InGaZnO4 in the amorphous phase, O atom (bonded to 2 Ga and 2 Zn; to 1 Ga and 3 Zn without the defect; 2.36 Å from the defect) at interstitial H (charge -1; as H on metal; nearest metals Ga at 1.7 Å, Zn at 1.7 Å, Zn at 2.8 Å, Ga at 3.1 Å and Zn at 3.2 Å) by DFT-r2SCAN (remark: not checked against measurements; a learned potential made the glass; usually not the lowest form at this charge; without the cell's charged background, about 0.2 eV higher per unit of positive charge; with the core hole its sign may differ) => O 1s binding energy shift without final-state effects, relative to the O average in the defect-free film -0.46 eV, O 1s binding energy shift in the initial-state approximation, relative to the same atom without the defect -0.41 eV